Simulation summary

Q: What does DFT (r2SCAN) give for SrRu2Zn2B [P4/mmm]?
A: The dNN(Ru–B) is 2.10 Å, the dNN(Ru–Zn) is 2.56 Å and the dNN(Sr–B) is 2.83 Å.

Q: What does r²SCAN+rVV10 give for Sr2AgSi [R3m]?
A: The dNN(Ag–Si) is 2.58 Å, the dNN(Sr–Si) is 3.26 Å and the dNN(Sr–Ag) is 3.27 Å.

Task: estimate the DFT (r2SCAN) result for Y4Ru2Au [R-3m].
Answer: dNN(Y–Ru) 2.90 Å and dNN(Y–Au) 3.02 Å

Task: estimate the DFT (r2SCAN) result for CaY3Co [Pm-3m].
Answer: dNN(Y–Co) 2.68 Å and dNN(Ca–Y) 3.79 Å

Task: estimate the DFT (r2SCAN) result for YbMgAu [Pnma].
Answer: dNN(Mg–Au) 2.81 Å and dNN(Yb–Au) 3.07 Å

Task: estimate the r²SCAN+rVV10 result for Fr2KH3 [Immm].
Answer: dNN(K–H) 2.85 Å and dNN(Fr–H) 3.09 Å

Task: estimate the DFT (r2SCAN) result for MgAuIn [P-62m].
Answer: dNN(Au–In) 2.79 Å and dNN(Mg–Au) 2.96 Å

Task: estimate the DFT (r2SCAN) result for Li2LaPrO2Te2 [P4mm].
Answer: dNN(La–O) 2.40 Å, dNN(Pr–O) 2.40 Å and dNN(Li–Te) 2.74 Å

Task: estimate the DFT (r2SCAN) result for Sc6RhSn2 [P-62m].
Answer: dNN(Sc–Rh) 2.67 Å and dNN(Sc–Sn) 3.06 Å

Task: estimate the DFT (r2SCAN) result for CaIr4In2Ge4 [I-42m].
Answer: dNN(Ir–Ge) 2.36 Å, dNN(Ir–In) 2.74 Å and dNN(Ca–Ge) 3.19 Å

Task: estimate the r²SCAN+U result for Rb2CuV2O4(PO4)2 [P21/c].
Answer: dNN(P–O) 1.52 Å, dNN(V–O) 1.62 Å, dNN(Cu–O) 1.92 Å and dNN(Rb–O) 2.86 Å

Q: What does r²SCAN+U give for BaNiPuO6 [C2/c]?
A: The dNN(Ni–O) is 1.88 Å, the dNN(Pu–O) is 1.94 Å and the dNN(Ba–O) is 2.65 Å.

Task: estimate the DFT (r2SCAN) result for BaPdZn2Ga [P4/mmm].
Answer: dNN(Pd–Ga) 2.41 Å, dNN(Pd–Zn) 2.46 Å and dNN(Ba–Zn) 3.44 Å

Q: What does DFT (r2SCAN) give for Sc6Ag2CO [Fm-3m]?
A: The dNN(Sc–C) is 2.21 Å, the dNN(Sc–O) is 2.24 Å and the dNN(Sc–Ag) is 3.15 Å.

Q: What does DFT (r2SCAN) give for V2CrFe [P4/mmm]?
A: The dNN(V–Fe) is 2.54 Å and the dNN(V–Cr) is 2.55 Å.

Task: estimate the DFT (r2SCAN) result for Co4NiPt5 [P4/mmm].
Answer: dNN(Co–Pt) 2.63 Å and dNN(Ni–Pt) 2.64 Å

Task: estimate the DFT (r2SCAN) result for Li4Ce3ZrSe8 [R-3m].
Answer: dNN(Zr–Se) 2.79 Å, dNN(Li–Se) 2.83 Å and dNN(Ce–Se) 2.95 Å

Task: estimate the DFT (r2SCAN) result for Sr2YNi9 [R-3m].
Answer: closest Ni–Ni contact distance 2.38 Å, dNN(Y–Ni) 2.88 Å and dNN(Sr–Ni) 2.95 Å

Q: What does DFT (r2SCAN) give for Rb2RuF6 [P-3m1]?
A: The dNN(Ru–F) is 1.93 Å and the dNN(Rb–F) is 2.95 Å.

Task: estimate the DFT (r2SCAN) result for AgGa3(BO3)4 [R32].
Answer: dNN(B–O) 1.36 Å, dNN(Ga–O) 1.93 Å and dNN(Ag–O) 2.36 Å

Q: What does r²SCAN+rVV10 give for RbBiMnTe3 [P21/m]?
A: The dNN(Mn–Te) is 2.72 Å, the dNN(Bi–Te) is 2.98 Å and the dNN(Rb–Te) is 3.67 Å.

Q: What does DFT (r2SCAN) give for ZrCu4Al [P6/mmm]?
A: The closest Cu–Cu contact distance is 2.38 Å, the dNN(Cu–Al) is 2.71 Å and the dNN(Zr–Cu) is 2.87 Å.

Q: What does DFT (r2SCAN) give for Nb2CoSi2 [C2/m]?
A: The dNN(Co–Si) is 2.20 Å and the dNN(Nb–Si) is 2.59 Å.

Task: estimate the DFT (r2SCAN) result for YTaB4 [P6/mmm].
Answer: closest B–B contact distance 1.81 Å, dNN(Ta–B) 2.45 Å and dNN(Y–B) 2.68 Å